First-principles data

gas-phase reaction SiF3I → SiF3 + I by rev-vdW-DF2//PBE0-D3(BJ) -> molar enthalpy of reaction at 298 K 310.4 kJ mol⁻¹
silylation channel of the gas-phase SiH3I + SiH4 reaction leading to Si2H6 + HI by CCSD(T)//ωB97X-D3(BJ) (remark: not checked against measurements) -> enthalpy change from reactants to products at 298 K 76.8 kJ mol⁻¹
gas-phase reaction CH2CHCHCCH2 → CH2CHCHCCH + H by RPBE//PBE0-D3(BJ) -> molar enthalpy of reaction at 298 K 331.4 kJ mol⁻¹
gas-phase reaction MoHBr3 → MoBr2 + HBr by ωB97M-V//PBE0-D3(BJ) (remark: not checked against measurements) -> reaction enthalpy change, ΔH_rxn (298 K) 185.3 kJ mol⁻¹, Gibbs free energy of reaction at 298 K and 1 bar 140 kJ mol⁻¹, Gibbs free energy of reaction at 500 K and 1 bar 108 kJ mol⁻¹, Gibbs free energy of reaction at 700 K and 1 bar 77 kJ mol⁻¹
gas-phase reaction Nb(OEt)5 + HF → NbF(OEt)4 + EtOH by ωB97M(2)//PBE0-D3(BJ) (remark: not checked against measurements) -> reaction enthalpy change, ΔH_rxn (298 K) -40.4 kJ mol⁻¹
gas-phase addition of HCl to WOCl4 to form W(OH)Cl5 by ωB97M-V//ωB97X-D3(BJ) (remark: not checked against measurements) -> enthalpy change from reactants to products at 298 K 41.5 kJ mol⁻¹, ΔG_rxn (100 °C, 1 bar) 90.8 kJ mol⁻¹, ΔG_rxn (200 °C, 1 bar) 104.2 kJ mol⁻¹, ΔG_rxn (300 °C, 1 bar) 117.4 kJ mol⁻¹, ΔG_rxn (400 °C, 1 bar) 130.5 kJ mol⁻¹
gas-phase ligand exchange Pt(MeCp)(CH3)3 + SiH2I2 → Pt(MeCp)(CH3)2I + SiH2ICH3 by PW6B95-D3(BJ)//ωB97X-D3(BJ) (remark: not checked against measurements) -> enthalpy change from reactants to products at 298 K -49.0 kJ mol⁻¹
gas-phase reaction cyclo[C(CH2)CHCHCHCH] → cyclo[C(CH)CHCHCHCH] + H by ωB97M(2)//PBE0-D3(BJ) -> molar enthalpy of reaction at 298 K 471.6 kJ mol⁻¹
gas-phase ligand exchange Pt(CH3)2(cod) + AlH3 → PtH(CH3)(cod) + AlH2(CH3), cod: 1,5-cyclooctadiene by ωB97M-V//ωB97X-D3(BJ) (remark: not checked against measurements) -> enthalpy change from reactants to products at 298 K -40.9 kJ mol⁻¹, ΔG_rxn (100 °C, 1 bar) -54.8 kJ mol⁻¹, ΔG_rxn (200 °C, 1 bar) -58.2 kJ mol⁻¹, ΔG_rxn (300 °C, 1 bar) -61.5 kJ mol⁻¹, ΔG_rxn (400 °C, 1 bar) -64.8 kJ mol⁻¹
gas-phase reaction Al(N(CH3)2)2(Me-amd) → AlH(N(CH3)2)(Me-amd) + CH3NCH2, Me-amd: N,N'-dimethylacetamidinate by PBE0-D3(BJ) (remark: not checked against measurements) -> molar enthalpy of reaction at 298 K 172.9 kJ mol⁻¹, ΔrS at 298 K, 1 bar 177 J/(mol K)
gas-phase reaction Ni(EtCp)2 → Ni(EtCp) + EtCp by PBE0-D3(BJ) (remark: not checked against measurements) -> molar enthalpy of reaction at 298 K 342.6 kJ mol⁻¹, ΔrS at 298 K, 1 bar 205 J/(mol K)
gas-phase reaction NH2CH2CH2NH2 → 2 CH2NH2 by optB88-vdW//PBE0-D3(BJ) (remark: not checked against measurements) -> molar enthalpy of reaction at 298 K 286.7 kJ mol⁻¹
the gas-phase reaction Sn(OtBu)4 + HF → SnF(OtBu)3 + tBuOH by ωB97M(2)//PBE0-D3(BJ) (remark: not checked against measurements) -> reaction enthalpy change, ΔH_rxn (298 K) -22.0 kJ mol⁻¹
gas-phase reaction V(iPr)4 → VH(iPr)3 + propene by r²SCAN-D4//PBE0-D3(BJ) (remark: not checked against measurements) -> reaction enthalpy change, ΔH_rxn (298 K) 115.6 kJ mol⁻¹
the gas-phase reaction Al(C2H5)2Br → Al(C2H5)Br + C2H5 by ωB97M-V//PBE0-D3(BJ) (remark: not checked against measurements) -> molar enthalpy of reaction at 298 K 326.5 kJ mol⁻¹
gas-phase reaction Si(CH3)3(N(CH3)2) + Si(OCH3)(OSiH3)3 → Si(CH3)3(OSi(OSiH3)3) + N(CH3)3, second reactant: a molecular model of a methoxy group; surface modeled: silica by PBE0-D3(BJ)//ωB97X-D3(BJ) (remark: not checked against measurements) -> enthalpy change from reactants to products at 298 K -114.3 kJ mol⁻¹